Calculated properties

| Crystal | Symmetry | Functional | TCW [K] |
|---|---|---|---|
| Mn3PdO8 | R-3m | r2SCAN+U+rVV10 | 61 |
| Ca3Fe2Mo2O12 | P1 | DFT-r2SCAN | -208 |